crystal, space group, system, functional, remark, result
GaN, -, "Cd_{Ga}–Sc_{Ga}, charge 0, spin 1/2, about Cs symmetry, nucleus: N with 2 Ga at 1.89 Å, 1 Sc at 2.04 Å and 1 Cd at 2.14 Å, 3.49 Å from the atom with the most spin", PBEsol on HSE06 geometries, -, ¹⁴N Fermi contact hyperfine constant 0.61 MHz; dipolar hyperfine coupling T of ¹⁴N (A∥ = A_iso + 2T) 2.37 MHz; ¹⁴N NQCC -1.28 MHz; net unpaired spin inside the atomic Voronoi polyhedron 0.046 electrons
beta-Si3N4, -, "Mg_{Si}–Si_{N}, charge 0, spin 1/2, on the N site with 3 Si at a mean 1.73 Å, about Cs symmetry, nucleus: N with 3 Si at 1.72 to 1.77 Å, 4.57 Å from the atom with the most spin", PBEsol on HSE06 geometries, -, ¹⁴N Fermi contact hyperfine constant 37.0 MHz; dipolar hyperfine coupling T of ¹⁴N (A∥ = A_iso + 2T) 3.90 MHz; ¹⁴N NQCC -1.85 MHz; net unpaired spin inside the atomic Voronoi polyhedron 0.088 electrons
AlN, -, "Mg_{Al}–Zr_{Al}, charge -1, spin 1/2, about Cs symmetry, nucleus: N with 3 Al at 1.86 to 1.87 Å and 1 Zr at 2.25 Å, 2.25 Å from the atom with the most spin", HSE06, -, ¹⁴N Fermi contact hyperfine constant -2.74 MHz; dipolar hyperfine coupling T of ¹⁴N (A∥ = A_iso + 2T) 1.49 MHz; ¹⁴N NQCC 0.33 MHz; asymmetry parameter of the electric-field-gradient (EFG) tensor 0.43; net unpaired spin inside the atomic Voronoi polyhedron 0.052 electrons; Ns↑ − Ns↓ in the atom's PAW sphere -0.001 electrons
BN, F-43m, "Fe on B's site, charge 0, spin 5/2, about Td symmetry, nucleus: N with 3 B at 1.53 Å and 1 Fe at 1.81 Å, 1.81 Å from the atom with the most spin, mean of 4 alike", HSE06, -, ¹⁴N Fermi contact hyperfine constant 2.12 MHz; dipolar hyperfine coupling T of ¹⁴N (A∥ = A_iso + 2T) 1.75 MHz; ¹⁴N NQCC -1.68 MHz; asymmetry parameter of the electric-field-gradient (EFG) tensor 0.00; net unpaired spin inside the atomic Voronoi polyhedron 0.175 electrons; Ns↑ − Ns↓ in the atom's PAW sphere 0.005 electrons
ordered Hf0.5Zr0.5O2, No. 7, "N_{O}–Y_{Zr}, polar orthorhombic phase, Hf and Zr in alternate (001) planes, charge +1, spin 1/2, on the O site with 2 Hf and 1 Zr at a mean 2.11 Å, about C1 symmetry, nucleus: N with 1 O at 1.36 Å, 2 Hf at 2.16 to 2.23 Å and 1 Y at 2.62 Å, part of the defect and with the most spin", HSE06, -, ¹⁴N Fermi contact hyperfine constant 21.4 MHz; dipolar hyperfine coupling T of ¹⁴N (A∥ = A_iso + 2T) 34.8 MHz; ¹⁴N NQCC -6.88 MHz; asymmetry parameter of the electric-field-gradient (EFG) tensor 0.49; net unpaired spin inside the atomic Voronoi polyhedron 0.673 electrons; Ns↑ − Ns↓ in the atom's PAW sphere 0.016 electrons
C, No. 227, "Al_{C}–N_{C}, charge -1, spin 1/2, about Cs symmetry, nucleus: N with 2 C at 1.41 Å and 1 Al at 1.71 Å, part of the defect, 1.99 Å from the atom with the most spin", r²SCAN on HSE06 geometries, in a test radical the isotropic part was over 25% off the all-electron value, ¹⁴N Fermi contact hyperfine constant 113 MHz; dipolar hyperfine coupling T of ¹⁴N (A∥ = A_iso + 2T) 10.9 MHz